First-principles data

gaseous ZrCl2(OMe)⁻, singlet, anion of: dichloro(methoxo)zirconium by ωB97X-D3(BJ) → r(Zr-Cl) (center to ligand) 2.414 angstrom, d(Zr–O) 1.924 angstrom, θ_Cl-Zr-Cl 126 deg, angle between the Zr–Cl and Zr–O bonds 117 deg